First-principles data

W (Im-3m), P on W's site at the coherent twin boundary on (112) by r²SCAN (remark: not checked against measurements) -> E_seg at the site nearest the fault plane, negative for binding -0.157 eV, E_seg at the most stable site near the fault, negative for binding -0.693 eV
regular O site near the interface between amorphous InGa3Zn2O8 and amorphous Al2O3 on top of it, 0.8 Å into the amorphous InGa3Zn2O8 from interface 2, total charge +1, reaction: O-H → H on another O, sought towards the channel's middle by HISS (remark: one path at one site in one model; an end point may not be fully relaxed; the path dips below its start; the reactants have a lower arrangement; not checked against measurements) -> energy change of the reaction (products minus reactants) -0.35 eV
tetragonal (P42/nmc) Hf0.5Zr0.5O2:La with La at a cation-site fraction of 6.25% and compensating V_O at an O-site fraction of 1.56%, epitaxially strained to the (111) plane of the polar phase at -1% biaxial strain, in its own lowest-energy orientation, single Hf15Zr15La2O63 SQS by r2SCAN+rVV10 (remark: the tetragonal cell is distorted, and is tetragonal only on average) -> effective coordination number around O 3.3, mean interatomic distance from O to its bonded neighbors 2.145 Å
oxygen vacancy (V_O) close to the interface between amorphous Al2O3 and amorphous In3GaZn2O8, layer: amorphous In3GaZn2O8, distance from interface 1: 0.1 Å, bonded atoms: 1 Al + 1 Ga + 1 In by r²SCAN (remark: one site in one model; a lower structure may be missing; the same calculation in HSE06 missed its lab check) -> effective correlation energy U (negative for negative-U behavior), charge state +1 -1.04 eV
joint attack of HF and H3O⁺ on Si(OH)3-OTi(OH)3 (a cluster representing titanium silicate) that breaks the Si–O bond in water, associative route in 1 M pre-associated etchant with 3 extra explicit solvent waters by B3LYP-D4/C-PCM (remark: this method missed its lab check; the metal has fewer neighbors than in many solids, so may react far more easily than its film; the metal may hold too few waters; forms with a further bridge, which can be much lower, were left out) -> Gibbs free energy increase at 25 °C between the two points that define the ωB97M-V barrier 33.2 kJ/mol
adsorbate-free rutile-type TiO2(110), etch step *OH + *OH → *O + H2O(g) (H2O forming from OH and a neighbouring OH; once the site has reacted with 2 HF), cell area 1.15 nm² by ωB97M-V//r2SCAN+rVV10 (remark: not checked against measurements; a better way to the gas may need less; sensitive to the slab's thickness) -> desorption energy of the volatile product 1.69 eV
amorphous mixed oxide of indium, gallium and zinc in the atomic proportions 2:1:1, In atom (with a share of the trapped electrons; neighbours O at 2.14, 2.18, 2.18 and 2.35 Å; nearest metal In at 2.80 Å; 4.04 Å from the defect) at interstitial H (charge -1; as a hydroxyl; nearest metals In at 2.6 Å, In at 2.7 Å, Zn at 2.8 Å, Ga at 2.8 Å and Zn at 3.2 Å) by LAK ΔSCF on r2SCAN geometries (remark: not checked against measurements; a learned potential made the glass; it may ionize in a larger cell; metals trap two of the electrons, and in HSE06 such forms are almost never as stable as charge +1; without the cell's charged background, about 0.2 eV higher per unit of positive charge) -> In 3d XPS binding energy shift vs. the mean over In atoms in the defect-free film -0.78 eV
amorphous InGaZnO4 quenched at 3 K/ps, O atom (bonded to 2 In, 1 Ga and 1 Zn at 1.97 to 2.27 Å), defect-free quenched configuration #1 by LAK on r2SCAN geometries (remark: such values missed their lab check; a learned potential made the glass) -> ¹⁷O quadrupolar coupling constant C_Q -1.68 MHz
Mo5Si3 (I4/mcm), interstitial Mo, in an open site, not as a dumbbell, lowest such form found by RPBE + dilute-defect thermodynamics with r2SCAN vibrations (remark: not checked against measurements) -> lg cd at thermal equilibrium, 400 °C, stoichiometric material, cd per lattice site -39.2, lg cd at thermal equilibrium, 400 °C, +0.2 at.% Mo off stoichiometry, cd per lattice site -37.2, lg cd at thermal equilibrium, 400 °C, +0.2 at.% Si off stoichiometry, cd per lattice site -41.6
the gas-phase dissociation HNCO → CO + NH, parent molecule: isocyanic acid by CCSD(T)//ωB97X-D3(BJ) (remark: not checked against measurements) -> bond dissociation energy D_0 3.63 eV
O(2×2)/Ru(0001) surface with hcp-site O at 1/4 ML coverage, surface Ru atom (bonded to H and 9 Ru, and to Ge of the adsorbate; 1.2 Å below the adsorbate-free surface's top heavy atom) beside reacted GeH4 (split into GeH3 (on Ru) and H (on Ru)), coverage 0.99 × 10¹⁴ cm⁻² by r2SCAN on r2SCAN+rVV10 geometries (remark: other products may be lower) -> atoms-in-molecules (AIM) charge on Ru in the ground state -0.04 e, final-state partial charge on Ru from Bader analysis, including the charge of the core hole -0.33 e
anatase TiO2 with 2 V for Ti and 2 N for O in 8 formula units, lowest arrangement found, stress-free, space group P21, the ideal anatase cell's axes a ≤ b, single domain at 0 K and fixed strain by PBEsol (remark: the same calculation in r2SCAN+rVV10 missed its lab check; the cell is polar, so this may be a frozen ferroelectric's response) -> εr along b between E = −1 and +1 MV/cm 49.0, induced polarization along b at 1 MV/cm (stiffer sense) 4.19 μC cm⁻², b-axis energy storage density (ESD) at 1 MV/cm in the stiffer sense 2.07 J/cm³, induced dipole moment per unit volume at 1 MV/cm along the dielectrically softer sense of b 4.31 μC cm⁻², charged energy density for a b-axis field of 1 MV/cm with the dielectrically softer polarity 2.15 J/cm³